Computed values

Task: estimate the r2SCAN result for Ag4Bi2O5 [Pnna].
Answer: particle elongation (Gibbs–Wulff construction) 1.61, flatness of the equilibrium crystal habit 1.26, area fraction of the dominant facet family in the Wulff shape 64 %, Wulff-shape surface energy Σγ_hkl A_hkl/ΣA_hkl 0.41 J/m^2, formation energy of a 5-nanometer particle -0.610 eV/atom and Wulff shape sphericity Ψ 0.84

Task: estimate the r2SCAN+rVV10 result for trigonal InGeSe3 [P-31m, no. 162].
Answer: particle elongation (Gibbs–Wulff construction) 1, flatness of the equilibrium crystal habit 3.3, area fraction of the dominant facet family in the Wulff shape 56 %, Wulff-shape surface energy Σγ_hkl A_hkl/ΣA_hkl 0.28 J/m^2, formation energy of a 5-nanometer particle -0.442 eV/atom and Wulff shape sphericity Ψ 0.75